| compound | symmetry | case | functional | remark | surface energy [J/m²] |
|---|---|---|---|---|---|
| (100) NaLiZnO₂ surface | C2/m | 10.5 Å film | HISS | doubtful: it includes the strain energy of another functional's geometry | 0.5 |
| (010) CsMgTlTe₂ surface | C2/m | 9.4 Å film | DFT-PBEsol | - | 0.3 |